Simulation summary

Q: What does ωB97M-V/SMD//B3LYP-D4 give for the cleavage of the Zr-O bond in Zr(OSiH3)2(OH)-OSiH3 (a model cluster for Zr silicate) by aqueous HCl (3 further explicit waters, etchant at 1 mol/L, its parts already together, a path on which the metal first binds the new group) (remark: this method missed its lab check; includes the metal's uptake of water; the metal may hold too few waters; forms with a further bridge, which can be much lower, were left out)?
A: The electronic energy of the reactant complex relative to the isolated reactants is -144.7 kJ/mol, the electronic energy ΔE of the first TS (formation of the zirconium-chlorine bond) with the isolated reactants as zero is -118.4 kJ/mol, the ΔE_elec of Int1 (incoming non-aqua ligand coordinated to the metal, bond not yet cleaved) relative to infinitely separated reactants is -144.7 kJ/mol, the electronic energy of the second transition state (3 hydrogen transfers) with respect to the isolated reactants is -90.5 kJ/mol, the electronic energy of the second intermediate (bond intact, new non-water ligand on the metal) relative to separated reactants is -116.3 kJ/mol and the TS3 electronic energy (Zr-O bond breaks, vs. free reactants) is -95.9 kJ/mol.

Task: estimate the ωB97M-V/SMD//B3LYP-D4 result for the B-O bond-breaking step in the acid hydrolysis of borosilicate glass by aqueous H3O⁺ (cluster model B(OH)2-OSi(OH)3) (2 further explicit waters, etchant at 1 mol/L, associative path) (remark: this method missed its lab check; probably too high, as the hydronium must stay beside the bond).
Answer: electronic energy of the reactant complex relative to the isolated reactants -40.1 kJ/mol, electronic energy ΔE of the first TS (formation of the boron-oxygen bond) with the isolated reactants as zero -13.5 kJ/mol, electronic energy of adduct IM1 with respect to the separated reactants -13.2 kJ/mol, electronic energy of the second reaction intermediate (adduct) measured from the reactants at infinite separation 6.7 kJ/mol, E_el(TS3, B–O breaking and H transfer) − E_el(separated reactants) 14.4 kJ/mol and E_el(product complex) − E_el(separated reactants) -32.3 kJ/mol

Q: What does ωB97M-V/SMD//B3LYP-D4 give for the aqueous cleavage of the Si-N bond of Si(OSi(OH)3)(OH)2-NHSiH3 (a cluster model of nitride with silica on it) by HF with HCl (3 further explicit waters, etchant at 1 mol/L, its parts already together, associative path) (remark: this method missed its lab check)?
A: The electronic energy of the reactant complex relative to the isolated reactants is -80.2 kJ/mol, the electronic energy of TS1 (Si–F bond formation and H transfer) relative to the separated reactants is -73.6 kJ/mol, the electronic energy change on forming the intermediate adduct from the isolated reactants is -127.1 kJ/mol, the ΔE_elec of the Si–N bond-breaking transition state TS2 vs. separated reactants is -99.7 kJ/mol and the E_el(product complex) − E_el(separated reactants) is -162.4 kJ/mol.

Task: estimate the ωB97M-V/SMD//B3LYP-D4 result for the aqueous cleavage of the Si-O bond of Si(OH)3-OSO2OH (a cluster model of SiO2 in sulfuric acid) by H2PO4⁻ (3 further explicit waters, etchant at 1 mol/L, associative path) (remark: this method missed its lab check).
Answer: electronic energy of the reactant complex relative to the isolated reactants -126.7 kJ/mol, electronic energy ΔE of the first TS (formation of the silicon-oxygen bond) with the isolated reactants as zero -100.8 kJ/mol, electronic energy change on forming the intermediate adduct from the isolated reactants -119.6 kJ/mol, ΔE_elec of the Si–O bond-breaking transition state TS2 vs. separated reactants -112.4 kJ/mol and E_el(product complex) − E_el(separated reactants) -145.5 kJ/mol